DFT results

Task: estimate the r²SCAN+rVV10 result for La5SbTe5 [C2/m, monoclinic].
Answer: field gradient Vzz (Sb) 2.16 ×10²¹ V/m², field gradient's asymmetry (Sb) 0.32, quadrupole coupling size (Sb) 28.4 MHz and highest NQR line (Sb) 8.34 MHz